Crystal & Symmetry & Case & Method & Distance from the Sn atom to its nearest neighbour, Cd (charge -2) [Å] & Displacement of the Sn atom from the lattice site (charge -2) [Å] \\
\hline
Mg3CdTe4 & P-43m & Sn on Mg's site, an ordered alloy & DD-RSH-CAM & 2.83 & 0.70 \\